Computed values

[HSE06] hexagonal PbCuHo (P63mc): magnetic moment per atom = 1.2 μB/atom
[r²SCAN] trigonal Cu2Ni7 (P-31m), (11-20) slab, 6.4 Å thick: magnetic moment per atom = 0.5 μB/atom
[r²SCAN] monoclinic VTiS3 (P21/m), (100) slab, 11.4 Å thick (remark: doubtful): magnetic moment per atom = 0.2 μB/atom
[GGA-PBEsol] Zn3Ru, (100) thin film, approximately 7 Å thick, with Cd on the outermost Zn sites: magnetic moment per atom = 0.1 μB/atom
[WC] tetragonal Sn4CoMn (I422): magnetic moment per atom = 0.4 μB/atom
[r²SCAN] rhombohedral NiCoFe3 (R3m), (11-20) slab, 7.4 Å thick (remark: not the ground state): magnetic moment per atom = 2.2 μB/atom
[GGA-PBEsol] orthorhombic CoFe5Mn3 (Imm2): magnetic moment per atom = 1.8 μB/atom
[r²SCAN] FeCoNi5Pt (Immm): magnetic moment per atom = 1.2 μB/atom
[WC] tetragonal AlCoY2 (P4/mmm), (110) slab, 9.6 Å thick: magnetic moment per atom = 0.1 μB/atom
[r²SCAN+D3(BJ)-ATM] hexagonal VCsI3 (P63/mmc), (10-10) slab, 13.8 Å thick (remark: not the ground state): magnetic moment per atom = 0.6 μB/atom
[BEEF-vdW] tetragonal CoWZrSi2 (I-4m2), (100) slab, 3.7 Å thick: magnetic moment per atom = 0.0 μB/atom
[r²SCAN] tetragonal AlPt2Mn (P4/mmm), (110) slab, 12.1 Å thick (remark: not the ground state): magnetic moment per atom = 1.1 μB/atom
[r²SCAN] CuCo3, (11-20) thin film, approximately 7 Å thick, {110} in cubic notation, with silver replacing the outermost copper: magnetic moment per atom = 1.4 μB/atom
[LDA] L12 GaPu3, (111) slab, 7.7 Å thick (remark: not the ground state): magnetic moment per atom = 4.0 μB/atom
[r²SCAN+SOC] orthorhombic Al4FeLa (Pmma), (001) slab, 6.9 Å thick: magnetic moment per atom = 0.4 μB/atom
[r²SCAN] monoclinic MnOF2 (P21/c), (010) slab, 7.4 Å thick: magnetic moment per atom = 1.0 μB/atom
[GGA-PBEsol] triclinic Pt5NiPd2Fe2 (P1): magnetic moment per atom = 0.9 μB/atom
[mBJ] monoclinic ZnCuP2O7 (C2/c): magnetic moment per atom = 0.1 μB/atom
[AM05] orthorhombic RuCr3Mn4 (Pmmm) (remark: doubtful): magnetic moment per atom = 0.3 μB/atom
[GGA-PBEsol] rhombohedral Cu3Ni3Co (R3m), (11-20) slab, 6.2 Å thick: magnetic moment per atom = 0.5 μB/atom
[r²SCAN] FePd6Hg (P4/mmm): magnetic moment per atom = 0.6 μB/atom
[GGA-PBEsol] monoclinic potassium hexabromoiridate(IV) (C2/m), (001) slab, 17.8 Å thick: magnetic moment per atom = 0.1 μB/atom
[HSE06] tetragonal NiRh5Ir4 (P4/mmm), (110) slab, 5.7 Å thick: magnetic moment per atom = 0.4 μB/atom
[AM05] cubic Fe3CaO4 (Pm-3m): magnetic moment per atom = 1.5 μB/atom
[GGA-PBEsol] Nb2Ta2Hf, (0001) thin film, slab thickness of about 10 Å, indexed in the ordered cell, Ta atoms nearest the surface replaced with V: magnetic moment per atom = 0.3 μB/atom
[GGA-PBEsol] monoclinic MnLiF4 (P21/c), (010) slab, 7.0 Å thick: magnetic moment per atom = 0.7 μB/atom
[r²SCAN] monoclinic MoZrTi2Se8 (C2/m), two-dimensional structure, 2-layer stack: magnetic moment per atom = 0.2 μB/atom
[HSEsol] monoclinic NiY2F8 (C2/m), (001) slab, 8.6 Å thick: magnetic moment per atom = 0.2 μB/atom
[rVV10] trigonal Mn2CdBr6 (P-31m), two-dimensional structure, 2-layer stack: magnetic moment per atom = 1.1 μB/atom
[r²SCAN+rVV10] Sc4Ru3Co (I4/mmm), (100) surface, 4.4 Å film: magnetic moment per atom = 0.3 μB/atom
[r²SCAN] tetragonal AlCu3Co (I4mm), (110) slab, 3.8 Å thick: magnetic moment per atom = 0.4 μB/atom
[PBEsol+SOC] trigonal NiCo5Fe6 (P-3m1): magnetic moment per atom = 2.1 μB/atom